Compound & Space group & Case & Functional & Remark & Result \\
\hline
Sr$_{5}$Sb$_{3}$F (001) surface & No. 140 & terminated by half a plane of SbF, with 2 Sr beneath, from the bulk band edges & r2SCAN+rVV10 & - & electron affinity 3.03 eV \\
barium strontium silver phosphide BaSrAg$_{2}$P$_{2}$ & No. 164 & (0001) surface, terminated by half a plane of Ba, with AgP beneath & r2SCAN+rVV10 & The ionisation energy lies outside the usual range, so it may be wrong & tensile surface stress averaged over directions 0.7 N/m \\